[r2SCAN] SrPtGa₃ (No. 107): product of resistivity and electron mean free path along the least favourable axis = 17.0 ×10⁻¹⁶ Ω m²
[r2SCAN+rVV10] Sr2GaGeSe5 (Cmc21): Ga-site V_zz = 2.69 ×10²¹ V/m², asymmetry parameter of the electric field gradient at Ga = 0.98, size of the Ga NMR quadrupolar coupling C_Q = 11.1 MHz, highest NQR transition frequency for Ga = 6.40 MHz, Ge-site V_zz = -6.12 ×10²¹ V/m², asymmetry parameter of the electric field gradient at Ge = 0.13